First-principles data

Formula & System & Method & Remark & Bader effective charge of ruthenium in the ground state [e] & Ru Bader charge (core-hole state, incl. hole charge) [e] \\
\hline
Ru(0001), with a quarter layer of O in hcp hollows (2×2) & surface Ru atom (bonded to H, O and 9 Ru; 1.1 Å below the adsorbate-free surface's top heavy atom; one of 2 alike) beside reacted HI (split into I (on Ru) and H (on Ru)), coverage 0.99 per nm² & r²SCAN on r²SCAN+rVV10 geometries & other products may be lower & 0.27 & -0.05 \\